1. otherwise H-covered Si(110), band of the Si-H stretch of SiH bonded to Ge and two Si (2 modes per cell) at the reacting site after the step Si2H6(g) → Si2H5* + H* (at two bonded surface atoms (bare Si and bare Ge)), 1.3 nm² cell: rev-vdW-DF2 (remark: not checked against measurements; the product may have lower forms) infrared band strength per cell for out-of-plane polarisation 8.8 km/mol